{"formula": "monoclinic hafnium oxide", "sg": "P2_1/c", "case": "H–Zr defect pair (H_{i}–Zr_{Hf}), spin-polarized, total moment 1 μB at charge state 0 and 0 μB at charge state -1, not the lowest-energy structure but a metastable one at charge state -1", "xc": "HISS", "remark": "one charge is never the lowest (negative U); a lower electronic state was found; the host also self-traps holes; such values missed their lab check", "classical (Franck-Condon) emission energy for radiative hole capture at charge -1 [eV]": 5.46}